DFT results

When HgBaAsH (P4/nmm, No. 129) (-1% biaxial strain in the (001) plane) is calculated with HSE03, the density of states within about 0.2 eV of the Fermi level is 0.066 states/eV per atom, the energy relative to the unstrained cell is 1.012 meV/atom and the mean in-plane stress, positive in tension is -0.719 GPa.

We ran DFT (LDA) on Ni₂Ti (Fd3̄m, No. 227) and found that its density of states within about 0.2 eV of the Fermi level is 1.330 states/eV per atom.